First-principles data

Crystal	Space group	Case	Theory	Remark	Transition level above the bulk valence band (+1/-1, at the core) [eV]
cubic GaP	F4̄3m, #216	O_P at the P core of the 30° Shockley partial dislocation, Burgers vector 1/6⟨112⟩, line along ⟨110⟩, glide plane (111), core structure: glide set, with its core atoms paired along the line, one defect per 15.4 Å of line	HSE06 on r2SCAN geometries	not checked against measurements; includes the potential of a charged line, which depends on the cell	0.40